Simulation summary

- the reaction SiH3CH3* → SiH2CH3* + H* on Si-terminated tetragonal MoSi2(112) precovered with 6.5 Br per nm², 1.24 nm² cell: harmonic transition-state theory on RPBE//rev-vdW-DF2 (remark: the surface itself rearranges; the layer rearranges into a higher form than its reference, and a lower one may exist; the layer has a lower arrangement that the search missed) log10 of the backward rate constant in site⁻¹ s⁻¹ at 300 °C and unit coverages 1.0
- α-cristobalite SiO2(101) with 4.9 single silanols per nm², band of the Hf-N stretch of N bonded to two C and Hf (mixed with the torsion of CH3 bonded to C; one mode per cell) at the reacting site after the step O-H* + Hf(NEt2)4 → O-Hf(NEt2)3* + HNEt2, 1.6 nm² cell: rev-vdW-DF2 (remark: such values missed their lab check in r2SCAN+rVV10; the product may have lower forms; less sure, as it couples to atoms that were held) wave number (harmonic) 306 cm⁻¹
- antiferrodistortive STO, tungsten atom occupying a titanium lattice site (W(Ti)), overall spin moment 0 μB when the defect charge is +2, 1 μB when it is +1: HISS (remark: depends on the cell's size; may include a distortion of the host itself; this method missed its lab check) (+2/+1) thermodynamic transition level above the valence band edge 3.69 eV, (+2/+1) thermodynamic transition level below the conduction band edge 0.37 eV
- reaction NiCp2* → Ni(Cp)* + (Cp)* on Ni/Si-terminated NiSi(111) precovered with 3.9 I per nm², lateral cell area: 1.54 nm²: rev-vdW-DF2 (remark: this method missed its lab check on clean surfaces' barriers; the layer rearranges into a higher form than its reference, and a lower one may exist; any barrier to entering the layer is left out; DFT didn't follow the whole path) saddle-point energy with respect to the gaseous reactant -0.25 eV